Computed values

LaMg₂P₂ (space group P3̄m1) | r2SCAN | La 5d electron count per atom (filled states): 2.3 | La 4f electron count per atom (filled states): 0.2 | occupied La 4f band center relative to the Fermi level: -2.61 eV | P 3p electron count per atom (filled states): 4.5 | occupied P 3p band center relative to the Fermi level: -3.65 eV